Computed values

With r²SCAN, we obtain for interstitial P in 4H-SiC (P63mc) a shortest P–C bond length, q = +3 of 1.81 Å, a shortest P–C bond length, q = +1 of 1.78 Å and a shortest P–C bond length, q = -1 of 1.75 Å.